Simulation summary

Calculations on the reaction O-H* + Ru(EtCp)2 → O-Ru(EtCp)* + EtCpH (Ru(EtCp)2 = bis(ethylcyclopentadienyl)ruthenium) at a full inhibitor layer of methanesulfonic acid (bound by MeSO3H + OH* → CH3SO3* + H2O; 3.4 per nm²) on amorphous SiO2 with 4.1 OH per nm² (1.45 nm² cell) with ωB97M-V//r²SCAN+rVV10 (remark: not checked against measurements; one patch of a glass that a learned potential made; the slab has a lower form) yield an energy of the separated products relative to the separated reactants of 1.55 eV. Calculations on an O atom (neighbours Ga at 1.84 Å (which has 4 O), Ga at 1.85 Å (4 O), In at 2.15 Å (6 O)) in amorphous phase of InGaZnO₄ (3 K/ps quench) (defect-free, melt-quenched sample 2, broadened by 1 eV, energy scale aligned to the experimental peak of ZnO) with LAK with a full core hole on r²SCAN geometries (remark: not checked against measurements; a learned potential made the glass) yield an O K-edge XAS peak cross-section (1st of 4 peaks) of 0.90 Mb, an O K-edge XAS intensity at the top of peak 2 of 4 (as a cross section) of 0.80 Mb, an O K-edge XANES peak cross-section (peak 3 of 4) of 0.92 Mb and an O K-edge absorption cross section at the 4th of 4 peaks of 0.41 Mb.